DFT results

We ran r2SCAN meta-GGA on LiAl(PO4)(OH) in P-1 (at 600 K) and found that its frequency below which heat is carried (50%) is 101 cm-1 and its frequency below which heat is carried (90%) is 296 cm-1.